Hf2ZrTiS8 (P-42m), at 5 GPa / PBE / V/N 19.2 Å³/atom
PtNiSi2 (Pmn21), +1.5% biaxial strain in the (010) plane / MACE-MPA-0 (machine-learned potential) / V/N 14.0 Å³/atom